Within DFT-HSE06, Ga8P7As (space group R3) is found to have a calculated largest spacing between adjacent energy levels near the Fermi level of 0.695 eV and a calculated energy of the lowest unoccupied state relative to the highest occupied state of 0.695 eV.
HfSn3O8 (space group Cm) was studied in DFT-HSE06, where its calculated largest spacing between adjacent energy levels near the Fermi level equals 4.089 eV and its calculated energy of the lowest unoccupied state relative to the highest occupied state equals 4.089 eV.
Bi2Si3O9 (space group P63/m) was studied in DSH, where its calculated largest spacing between adjacent energy levels near the Fermi level equals 6.621 eV and its calculated energy of the lowest unoccupied state relative to the highest occupied state equals 6.621 eV.
A neutral gallium-site vacancy (VGa) in TaRhCuGa (space group F-43m) (32-atom cell) was studied in DFT-PBEsol, where its calculated largest spacing between adjacent energy levels near the Fermi level equals 0.283 eV and its calculated energy of the lowest unoccupied state relative to the highest occupied state equals 0.000 eV.
W substituting for Nb in Cs2AgNbSe4 (space group Fddd) (1 in 4) was studied in DFT-PBEsol, where its calculated largest spacing between adjacent energy levels near the Fermi level equals 1.570 eV and its calculated energy of the lowest unoccupied state relative to the highest occupied state equals 0.000 eV.
A neutral oxygen interstitial defect (O_i) in MgZn6S6Se (space group R3m) (42-atom cell) was studied in DFT-HSE06, where its calculated largest spacing between adjacent energy levels near the Fermi level equals 2.879 eV and its calculated energy of the lowest unoccupied state relative to the highest occupied state equals 2.879 eV.
Measurements on undoped BaMoO4 (scheelite, I41/a) find an optical gap of 4.3 eV (powder, solid-state synthesis at 900 C, crystallite size 154 nm, UV-Vis absorption). Within BLYP, a zirconium-on-molybdenum substitution (ZrMo) in tetragonal BaMoO4 (1 in 4) is found to have a calculated largest spacing between adjacent energy levels near the Fermi level of 3.346 eV and a calculated energy of the lowest unoccupied state relative to the highest occupied state of 0.253 eV.
MgZrTa2O8 (space group P2) was studied in LAK, where its calculated largest spacing between adjacent energy levels near the Fermi level equals 4.588 eV and its calculated energy of the lowest unoccupied state relative to the highest occupied state equals 4.588 eV.
ordered Hf0.25Zr0.75S2 (space group P2/m) was studied in B3LYP, where its calculated largest spacing between adjacent energy levels near the Fermi level equals 2.162 eV and its calculated energy of the lowest unoccupied state relative to the highest occupied state equals 2.162 eV.
Within DFT-r2SCAN, Sb substituting for Hf in Ba4HfO6 (space group R-3c) (1 in 4) is found to have a calculated largest spacing between adjacent energy levels near the Fermi level of 2.387 eV and a calculated energy of the lowest unoccupied state relative to the highest occupied state of 0.349 eV.
In experiments on undoped Ag2CO3 (monoclinic, P21/m), the band gap is 2.5 eV. An iridium-on-silver substitution (IrAg) in monoclinic Ag2CO3 (12.5% Ir) was studied in DFT-HSE06 (remark: doubtful: the moment doesn't fit the electron count, so bands are partly filled on this k-mesh), where its calculated largest spacing between adjacent energy levels near the Fermi level equals 0.833 eV, its calculated energy of the lowest unoccupied state relative to the highest occupied state equals 0.000 eV, its total magnetization of the cell equals 1 Bohr magnetons and its largest single-site spin moment (m_max) equals 0.906 Bohr magnetons.
A gallium-on-copper substitution (GaCu) in CuPbF6 (space group P-1) (1 in 4) was studied in DFT-HSE06 (remark: doubtful: the moment doesn't fit the electron count, so bands are partly filled on this k-mesh), where its calculated largest spacing between adjacent energy levels near the Fermi level equals 1.677 eV, its calculated energy of the lowest unoccupied state relative to the highest occupied state equals 0.000 eV, its total magnetization of the cell equals 2.25 Bohr magnetons and its largest single-site spin moment (m_max) equals 0.831 Bohr magnetons.
CsBaIrH6 (space group F-43m) was studied in DFT-HSE06, where its calculated largest spacing between adjacent energy levels near the Fermi level equals 4.152 eV and its calculated energy of the lowest unoccupied state relative to the highest occupied state equals 4.152 eV.
Zn3Al2Zr3N8 (space group Cm) was studied in GW (G0W0@r²SCAN), where its calculated largest spacing between adjacent energy levels near the Fermi level equals 2.863 eV and its calculated energy of the lowest unoccupied state relative to the highest occupied state equals 2.863 eV.
Li2LaYTe4 (space group P2/m) was studied in DFT-HSE06, where its calculated largest spacing between adjacent energy levels near the Fermi level equals 1.652 eV and its calculated energy of the lowest unoccupied state relative to the highest occupied state equals 1.652 eV.
Ru substituting for Ir in half-Heusler ZrIrAs (space group F-43m) (1 in 8) was studied in DFT-r2SCAN, where its calculated largest spacing between adjacent energy levels near the Fermi level equals 0.713 eV and its calculated energy of the lowest unoccupied state relative to the highest occupied state equals 0.000 eV.
When ZnS (P63mc) is measured, the band gap is 3.91 eV (2H, 2 K, gap at Gamma). wurtzite ZnS (space group P63mc) was studied in optB86b-vdW, where its calculated largest spacing between adjacent energy levels near the Fermi level equals 2.147 eV and its calculated energy of the lowest unoccupied state relative to the highest occupied state equals 2.147 eV.
Within LDA+U, RuGaF6 (space group R-3) is found to have a calculated largest spacing between adjacent energy levels near the Fermi level of 1.102 eV and a calculated energy of the lowest unoccupied state relative to the highest occupied state of 0.000 eV.
Within r²SCAN+rVV10, a cadmium-on-aluminum substitution (CdAl) in GaAlS2Se (space group Cm) (1 in 6) is found to have a calculated largest spacing between adjacent energy levels near the Fermi level of 2.087 eV and a calculated energy of the lowest unoccupied state relative to the highest occupied state of 0.000 eV.
Within RS-DDH, an iron-on-silver substitution (FeAg) in AgNCO (space group R-3) (1 in 6) is found to have a calculated largest spacing between adjacent energy levels near the Fermi level of 3.449 eV, a calculated energy of the lowest unoccupied state relative to the highest occupied state of 3.449 eV, a total magnetization of the cell of 3 Bohr magnetons and a largest single-site spin moment (m_max) of 2.921 Bohr magnetons.
A lead-on-tin substitution (PbSn) (next to 3 Ge and 1 Si) in ordered Sn0.125Ge0.4375Si0.4375 (space group Pm) (1 in 4) was studied in HISS, where its calculated largest spacing between adjacent energy levels near the Fermi level equals 0.516 eV and its calculated energy of the lowest unoccupied state relative to the highest occupied state equals 0.516 eV.
An arsenic-on-sulfur substitution (AsS) (next to 3 Ag, 2 Ba and 1 Bi) in Ba2Ag5BiS6 (space group C2/m) (16.7% As) was studied in DFT-HSE06, where its calculated largest spacing between adjacent energy levels near the Fermi level equals 0.999 eV and its calculated energy of the lowest unoccupied state relative to the highest occupied state equals 0.000 eV.
Si substituting for P in BaMg2P2 (space group I4/mmm) (1 in 18) was studied in DFT-HSE06, where its calculated largest spacing between adjacent energy levels near the Fermi level equals 0.705 eV, its calculated energy of the lowest unoccupied state relative to the highest occupied state equals 0.705 eV, its total magnetization of the cell equals 1 Bohr magnetons and its largest single-site spin moment (m_max) equals 0.171 Bohr magnetons.
ordered In0.125Ga0.75Al0.125N (space group F-43m) was studied in RS-DDH, where its calculated largest spacing between adjacent energy levels near the Fermi level equals 2.784 eV and its calculated energy of the lowest unoccupied state relative to the highest occupied state equals 2.784 eV.